DFT results

Pca2₁ Hf₀.₅Zr₀.₅O₂ with 12.5% Sn on the cation sites, 0 GPa, Hf₁₄Zr₁₄Sn₄O₆₄ quasirandom supercell, single configuration, single domain, 1-axis on the long axis, 3-axis on the polarization vector as defined from cubic fluorite; r2SCAN+rVV10; electronic (clamped-ion) part of the piezoelectric coefficient e33: 0.60 C/m2; internal-strain term of e33: -2.82 C/m2; clamped-ion elastic stiffness constant c33: 437 GPa